Calculated properties

r2SCAN gives Sr6Li23 (Fm-3m) a CIELAB lightness L* of 94, an a* coordinate in CIELAB color space of 3, a CIE b* of 1 and a chroma (C*ab) of 3.
r2SCAN predicts that Sc3P2S (Immm) (remark: metallic, and in good metals electrons carry most of the heat) has a Wiedemann–Franz estimate of κe at T = 300 K of 53 W/mK, a bulk/shear modulus ratio of 1.39, a speed of sound (longitudinal) of 7.68 km/s, a shear wave velocity of 4.65 km/s, an average sound velocity of 5.14 km/s, a Debye temperature (ΘD) of 580 K and an amorphous limit of the lattice thermal conductivity of 1.4 W/mK.
r2SCAN+rVV10 predicts that PuAlBa2S5 (Cmc21) has a valence-band effective DOS at 300 K of 2.9e+20 per cm³, an energy offset ΔE to the next same-spin valence band of 0.00 eV and a separation of the valence-band edges of the two spin channels of 1.49 eV.
r2SCAN predicts that LaRe2Si2 (Imma) has a Fermi-level DOS including spin-orbit effects of 0.32 per eV per atom.
r2SCAN gives BiYSrBaO6 (F-43m) a calculated bandgap of 2.97 eV.
r2SCAN predicts that AlZn9Ag2 (P4/mmm) has a per-atom electron population of the occupied Ag(4d) states of 9.8, a centre of gravity of the occupied Ag 4d states with respect to the Fermi energy of -5.71 eV, a per-atom electron population of the occupied Zn(3d) states of 10, a centre of gravity of the occupied Zn 3d states with respect to the Fermi energy of -7.98 eV, a per-atom electron population of the occupied Al(3p) states of 3.4 and a centre of gravity of the occupied Al 3p states with respect to the Fermi energy of -4.33 eV.
r2SCAN predicts that VY3B7 (Cmcm) has a 4d-projected local density of states at the Fermi level per eV per yttrium atom of 0.43, a 3d-projected local density of states at the Fermi level per eV per vanadium atom of 0.77 and a 2p-projected local density of states at the Fermi level per eV per boron atom of 0.11.
r2SCAN predicts that La2W3Si4 (P21/c) has a ⟨ε2^inter⟩ (800–2500 nm) of 35.
r2SCAN predicts that Na2AgUS4 (P2/m) has an energy offset ΔE to the next same-spin valence band of 0.42 eV.
r2SCAN gives Zn6Ru2Ge (C2/m) an avg. Bader charge (Ru) of -0.53 e, an avg. Bader charge (Zn) of 0.14 e and an avg. Bader charge (Ge) of 0.20 e.
r2SCAN predicts that U2ScK3O9 (P-3m1) has a per-atom electron population of the occupied U(5f) states of 2.5, an occupied U 5f band center relative to the valence band maximum of -1.97 eV, a per-atom electron population of the occupied O(2p) states of 4.7 and an occupied O 2p band center relative to the valence band maximum of -1.95 eV.
r2SCAN+rVV10 gives SrSbF (P21/m) a per-atom electron population of the occupied Sb(5s) states of 1.8, a centre of gravity of the occupied Sb 5s states with respect to the Fermi energy of -9.42 eV, a per-atom electron population of the occupied Sb(5p) states of 3.8, a centre of gravity of the occupied Sb 5p states with respect to the Fermi energy of -2.82 eV, a per-atom electron population of the occupied F(2p) states of 5.8 and a centre of gravity of the occupied F 2p states with respect to the Fermi energy of -7.44 eV.